First-principles data

When trigonal Tl4WTeO12 [#150] is calculated with HSE06, the calculated SOC-corrected band gap is 1.71 eV. We ran r2SCAN+rVV10 on rhombohedral MgIn4Te4 [#166] and found that its mean surface energy of the equilibrium morphology is 0.29 J/m², its percentage of total facet area from the dominant form in the equilibrium morphology is 51 %, its flatness of the equilibrium crystal habit is 2.33, its particle elongation (Gibbs–Wulff construction) is 1, its sphericity Ψ of the equilibrium particle shape is 0.80 and its 5 nm particle formation energy is -0.382 eV per atom. We ran r2SCAN on monoclinic Ti2BN [#11] and found that its bulk modulus K is 228 GPa. We ran PBEsol on trigonal Zr3Co5Si [#164] and found that its shear modulus μ is 100 GPa and its E-modulus is 257 GPa.